Computed values

PBE run on brownmillerite Sr2In2O5 (Ima2) finished: E_f = -2.11 eV atom⁻¹
PBE run on hexagonal CuRuCo2 (P-6m2, no. 187) finished: E_f = 0.17 eV atom⁻¹